Simulation summary

When gaseous SH (name: sulfanyl radical) is calculated with ωB97M-V//ωB97X-D3(BJ), the S 3p AO contribution to the excess-electron MO (optimized anion) is 98 % and the root-mean-square orbital radius r_rms of the excess electron (relaxed anion) is 1.4 Å.
We ran ωB97M-V//ωB97X-D3(BJ) on gaseous PdS (name: palladium monosulfide) and found that its S 3p AO contribution to the excess-electron MO (optimized anion) is 70 %, its Pd 4d AO contribution to the excess-electron MO (optimized anion) is 27 % and its root-mean-square orbital radius r_rms of the excess electron (relaxed anion) is 1.8 Å.